Compound & Space group & System & Functional & Result \\
\hline
AlCu$_{3}$Nb$_{2}$ & P6$_{3}$/mmc, hexagonal & - & r2SCAN+D3(BJ) & total magnetic moment per atom 0.28 Bohr magnetons per atom \\
VYO$_{4}$ & I4$_{1}$/amd, tetragonal & platinum on the vanadium site, x_Pt = 25% & WC & total spin moment per cell 1 μB; maximum local spin moment 0.424 μB \\
alpha-Ti(10$\bar{1}$1) surface & - & thickness t = 19.8 Å & TASK & D(E) averaged from about 0.2 eV below to about 0.2 eV above E$_{F}$ 1.002 states/eV per atom \\
Au$_{8}$Cr(100) surface & I4/mmm, tetragonal & thickness t = 8.6 Å & PBEsol & total magnetic moment per atom 0.45 Bohr magnetons per atom \\